Computed values

AlB2-type NbB2 in P6/mmm, +2.4% biaxial strain in the (0001) plane, other dimensions held / PBEsol / average DOS within approximately ±0.2 eV of the Fermi level 0.337 states/eV per atom / average Fermi velocity 8.056 10⁵ m/s / E<sub>strain</sub> 22.64 meV atom⁻¹ / mean in-plane normal stress in the tension-positive convention 16.11 GPa
ordered Na<sub>0.5</sub>Li<sub>0.5</sub>Sn<sub>2</sub>As<sub>2</sub> in P2/m, monoclinic, biaxially strained by +1.6% in the (001) plane / r2SCAN / average DOS within approximately ±0.2 eV of the Fermi level 0.307 states/eV per atom / E<sub>strain</sub> 4.329 meV atom⁻¹ / mean in-plane normal stress in the tension-positive convention 1.606 GPa
NiCdSn8 in C222 / LDA (VWN) / average DOS within approximately ±0.2 eV of the Fermi level 0.479 states/eV per atom
HfAgGa2 in P4/mmm, -1.5% biaxial strain in the (001) plane / PBE / average DOS within approximately ±0.2 eV of the Fermi level 0.329 states/eV per atom / average Fermi velocity 7.085 10⁵ m/s / mean in-plane normal stress in the tension-positive convention -2.759 GPa
iron palladium (FePd) in P-6m2, hexagonal / PBEsol / average DOS within approximately ±0.2 eV of the Fermi level 0.887 states/eV per atom / average Fermi velocity 3.440 10⁵ m/s / spin polarisation in the vicinity of the Fermi level -68.36 % / G<sub>Hill</sub> 73.95 GPa / E<sub>VRH</sub> 196.9 GPa / elastic constant C<sub>11</sub> 299.5 GPa
NbTiO<sub>4</sub> in Cmmm, orthorhombic / LDA / average DOS within approximately ±0.2 eV of the Fermi level 0.590 states/eV per atom
L12-ordered CuAu<sub>3</sub>, in the LiAu<sub>3</sub> lattice / LDA+SOC (remark: doubtful) / average DOS within approximately ±0.2 eV of the Fermi level 0.280 states/eV per atom / average Fermi velocity 8.450 10⁵ m/s
Hf2RhGa in Pmmm / r2SCAN / average DOS within approximately ±0.2 eV of the Fermi level 0.789 states/eV per atom / average Fermi velocity 4.099 10⁵ m/s
VCr3Si4 in R3, +2.4% biaxial strain in the (0001) plane / PBEsol / average DOS within approximately ±0.2 eV of the Fermi level 0.941 states/eV per atom / E<sub>strain</sub> 16.73 meV atom⁻¹ / mean in-plane normal stress in the tension-positive convention 8.787 GPa
Sr<sub>2</sub>HfMnO<sub>6</sub> in P4/mmm, tetragonal / TPSS (remark: not the ground state; doubtful) / average DOS within approximately ±0.2 eV of the Fermi level 0.137 states/eV per atom / spin polarisation in the vicinity of the Fermi level 22.31 %
Fe<sub>2</sub>Co<sub>3</sub>Pd<sub>3</sub> in P4mm, tetragonal / PBEsol / average DOS within approximately ±0.2 eV of the Fermi level 0.764 states/eV per atom / spin polarisation in the vicinity of the Fermi level -60.22 % / highest spin magnetic moment among all atomic sites 2.974 μB
WMo in P21/m / LDA / average DOS within approximately ±0.2 eV of the Fermi level 0.538 states/eV per atom / average Fermi velocity 7.509 10⁵ m/s
Co3PdSi4 in R3, +1% biaxial strain in the (10-10) plane / r2SCAN / average DOS within approximately ±0.2 eV of the Fermi level 0.414 states/eV per atom
MnFeCoNi in Pmm2, orthorhombic / PBEsol (remark: not the ground state) / average DOS within approximately ±0.2 eV of the Fermi level 1.216 states/eV per atom / average Fermi velocity 2.260 10⁵ m/s / spin polarisation in the vicinity of the Fermi level 31.82 % / highest spin magnetic moment among all atomic sites 2.126 μB / direction-averaged ω<sub>p</sub> 4.713 eV / directionally averaged resistivity–mean free path product 6.971 10⁻¹⁶ Ω m²
CuFeOTe in P4/nmm, tetragonal, biaxially strained by +2.4% in the (001) plane / rev-vdW-DF2 / average DOS within approximately ±0.2 eV of the Fermi level 0.947 states/eV per atom / spin polarisation in the vicinity of the Fermi level -53.37 % / highest spin magnetic moment among all atomic sites 3.278 μB / E<sub>strain</sub> 11.40 meV atom⁻¹ / mean in-plane normal stress in the tension-positive convention 4.115 GPa
L12 NiAu<sub>3</sub>, +1.5% uniaxial strain parallel to [110] / RPBE (remark: doubtful) / average DOS within approximately ±0.2 eV of the Fermi level 0.630 states/eV per atom / average Fermi velocity 4.954 10⁵ m/s